PBE+U gives thallium zinc chromium fluoride (Tl₂ZnCrF₇) (space group Ima2) a formation energy of -2.59 eV per atom.

GGA-PBE gives GeSiCSn (space group P3m1) a formation energy of 0.39 eV per atom.